Calculated properties

1. KSrRhH₆ (F4̄3m), (110) plane strained biaxially by +1%: r2SCAN+D3(BJ)-ATM static εr 7.8
2. LaScAg₂F₈ (I4/mmm): MS1 formation energy per atom -2.97 eV/atom
3. BaAu₂AgZn₂ (C2/m): PET-OMat-S (machine-learned potential) ω_max(Γ) of the simulation cell 163.4 cm⁻¹
4. VTaNbIr (F4̄3m): hybrid DFT (HSE06) calculated band-gap energy 0.00 eV
5. β-Sn (I4₁/amd), (110) plane strained biaxially by +1%: hybrid DFT (HSE06) electronic density of states near the Fermi level (within about 0.2 eV) 0.419 states/eV per atom, average Fermi velocity 14.27 10⁵ m/s, E_strained − E_unstrained 1.700 meV/atom, average in-plane normal stress (+ tensile, − compressive) 1.008 GPa
6. HfZr2C2 (R-3m): DFT (PBEsol) product of resistivity and electron mean free path in the ab plane 17.38 10⁻¹⁶ Ω m², ρ0 × λ (∥ c) 41.87 10⁻¹⁶ Ω m², Poisson's ratio from the Hill-averaged bulk and shear moduli 0.258, polycrystalline P-wave velocity 5.642 km s⁻¹, polycrystalline transverse sound velocity 3.223 km s⁻¹, ΘD (elastic) 432.4 K
7. Zr₄CN (Cmmm): HSEsol (remark: without LO-TO splitting) maximum zone-center phonon frequency (no LO-TO splitting) 626 cm⁻¹
8. Al₃NP₂ (Imm2): WC (remark: doubtful: the gap is so narrow that the bands may be inverted) electron band mass 0.34 m_e